Simulation summary

formula & space group & theory & density [g/cm³] & energy above competing phases [meV/atom] & cohesive energy [eV/atom] & states at Fermi level [per eV per atom] \\
\hline
Pd13Fe3 & P4/mmm & r2SCAN meta-GGA & 11.08 & 13 & 4.34 & 0.75 \\